Simulation summary

With r2SCAN+U and HSE06, we obtain for Co3B7O13Cl [R3c, No. 161] an electronic permittivity of 3.14, an ionic permittivity of 4.66, a refractive index of 1.77, a birefringence of 0.036, a reflectance below the gap of 0.077 and an electronic polarisability of 22.0 Å³ per formula unit. Calculations on TiRhSn [Cm] (at 300 K) with DFT-r2SCAN yield a lattice thermal conductivity (a) of 8.2 W/(m K), a lattice thermal conductivity (b) of 9.3 W/(m K) and a lattice thermal conductivity (c) of 6.4 W/(m K). With DFT-r2SCAN, we obtain for Ca6InO8 [Fm-3m] a mean on site force constant (Ca) of 128 N/m, a mean on site force constant (In) of 237 N/m and a mean on site force constant (O) of 121 N/m. Calculations on conduction electrons in D022 NbAl3 [I4/mmm, No. 139] with r2SCAN+SOC (remark: The undoped crystal's own electrons and holes change the coefficient by 10 μV/K or more up to 10²⁰ per cm³ at 300 K, up to 10²⁰ at 600 K and up to 10²¹ at 900 K, and the second set's often at heavier doping and lower temperature too. Those values, of which some even have their sign reversed, hang on the overlap, and on giving electrons and holes the same relaxation time. HSE06 gives these bands no gap) yield a highest power factor over relaxation time (300 K) of 1.1 ×10¹⁰ W/(m K² s), a highest power factor over relaxation time (600 K) of 3.3 ×10¹⁰ W/(m K² s) and a highest power factor over relaxation time (900 K) of 5.8 ×10¹⁰ W/(m K² s).